First-principles data

H interstitial defect in amorphous InGaZnO4 (-1 charge state, H–In bond lengths 1.86 Å and 2.19 Å, shortest H···O distance 2.47 Å) was studied in r2SCAN (remark: a learned potential made the glass; this method's wavenumbers just missed their lab check), where its harmonic ν_max of H equals 1384 cm-1 and its net atomic charge of H from Bader analysis equals -0.46 e.